{"formula": "cubic yttrium oxide", "case": "oxygen vacancy neighboring yttrium-site aluminum, charge +1, spin 1/2, on the Y site with 6 O at a mean 2.28 Å, about C1 symmetry, nucleus: Y with 5 O at 2.20 to 2.34 Å, 4.1 Å from the atom with the most spin", "xc": "PBEsol on HSE06 geometries", "remark": "hardly checked against measurements for such a metal; the orbital term is left out, and may be large; the isotropic part lacks core polarization", "isotropic part of the ⁸⁹Y hyperfine tensor [MHz]": -75.6, "Y-89 axial HFCC b (A∥ = a_iso + 2b) [MHz]": -4.60}
{"formula": "monoclinic ZrO2", "sg": "P21/c", "case": "Y on Zr's site, charge +1, spin 1, about C1 symmetry, nucleus: Y with 7 O at 2.17 to 2.37 Å, part of the defect, 2.37 Å from the atom with the most spin", "xc": "HSE06", "remark": "a lower, rearranged state exists; the isotropic part lacks core polarization", "isotropic part of the ⁸⁹Y hyperfine tensor [MHz]": 2.57, "Y-89 axial HFCC b (A∥ = a_iso + 2b) [MHz]": -0.21}